Q: What does r²SCAN+rVV10 give for C2/c SnNb2O6(100) on Cmc21 Ca3Ti2O7(110)?
A: The W_sep is 0.652 J/m2, the d_min (film–substrate) is 2.17 Å and the interface dipole Δ is 0.533 eV.

Q: What does r²SCAN+rVV10 give for a RhSi (100)/Au (100) stack?
A: The W_sep is 2.37 J/m2, the d_min (film–substrate) is 2.47 Å and the contact potential difference Φ(RhSi) − Φ(Au) is -0.590 eV.